First-principles data

Bi₄V₂O₁₁ in Cm, monoclinic by DFT (r2SCAN) → maximum longitudinal piezoelectric modulus e 2.96 C/m², maximum longitudinal piezoelectric coefficient d33* 48.6 pC/N, maximum shear piezoelectric charge constant 43.0 pC/N, unsigned hydrostatic piezo coefficient dh 48.9 pC/N, maximum longitudinal g coefficient 119 mV m/N, max. thickness-mode k² 35.0 %